- cubic CaLaNi₂S₆ (Fm3̄m, #225): LDA density of electronic states g(E) within roughly 0.2 eV on either side of the Fermi level 0.650 states/eV per atom